DFT results

Compound & Symmetry & System & Functional & Calculated VBM–CBM gap [eV] \\
\hline
MoPtNi2 & I4/mmm & (100) surface, 9.3 Å film & HSE06 & 0.00 \\